Calculations on the N-terminated rock-salt TaN(111) / bcc W(110) junction (listed from the bottom up, matched at 5:6 surface cells, strained by up to 1%, each crystal's close-packed rows turned from the last one's by 19°) with LAK + Landauer transport (remark: the same calculation in r2SCAN missed its lab check on sharp joins of pure metals; an idealized interface) yield a specific resistance of 2.33 fΩ m², a mean electron reflection probability (incident from the lower TaN) of 82.1 %, a mean electron reflection probability (incident from the upper W) of 58.1 % and a Landauer conductance per area of 0.3001 ×10¹⁵ S/m².